Simulation summary

crystal, space group, case, theory, remark, net spin moment of the cell [μB], largest spin moment on one atom [μB]
ZnFe₂O₄ (zinc iron oxide), "I4₁/amd, No. 141", "neutral vacant O site (VO), cell size N_atoms = 28", optB88-vdW, "doubtful: the moment doesn't fit the electron count, so bands are partly filled on this k-mesh", 0.734, 3.772
beta-Si₃N₄, "P6₃/m, No. 176", "N-site C (CN) (site 1 of 2), 1-in-16 replacement", WC, -, 1, 0.238
La1 O8 P2 Y1, "I4̄m2, No. 119", "P-site Ge (GeP) (site 1 of 2), 25% Ge doping", PBE, -, 0.995, 0.107
ordered In₀.₄Ga₀.₆N, "Cm, No. 8", "neutral vacant N site (VN) (site 2 of 5), cell size N_atoms = 30", PBEsol, doubtful: it relaxed to a cell whose proportions differ from the given one's by over 8%, 0.875, 0.061
Bi2 Cl1 La1 O4, "P4/mmm, No. 123", "neutral interstitial O (Oᵢ), cell size N_atoms = 32", PBEsol, "doubtful: the moment doesn't fit the electron count, so bands are partly filled on this k-mesh", 1.758, 0.490
Na2MoO4, I41/amd, "N substituting for O, 1 in 16", PBE, -, 1, 0.840
Li₃AgBe₄P₄ (lithium silver beryllium phosphide), "I4mm, No. 107", "neutral vacant P site (VP) (site 2 of 3), cell size N_atoms = 24", PBE, doubtful, 0.032, 0.001
Hf1 O1 S1, "P2₁3, No. 198", "neutral vacant Hf site (VHf), cell size N_atoms = 24", r2SCAN, "doubtful: the moment doesn't fit the electron count, so bands are partly filled on this k-mesh", 3.77, 0.545
B1 ZnO, -, "O-site H (HO), 25% H doping", PBE, doubtful, 0.157, 0.015
ordered MoS₁.₇₅Se₀.₂₅, "Pm, No. 6", "Mo-site Bi (BiMo) (site 3 of 4), 1-in-8 replacement", PBE+D3(BJ), doubtful, 0.174, 0.042
Br1 I1 K1 Rb1, "R3m, No. 160", "Br-site Se (SeBr), 1-in-7 replacement", vdW-DF-C09, -, 1, 0.826
Ga4Te2SeS, P3m1, "Sb substituting for S, 1 in 4", PBE+D3(BJ), doubtful, 0.206, 0.026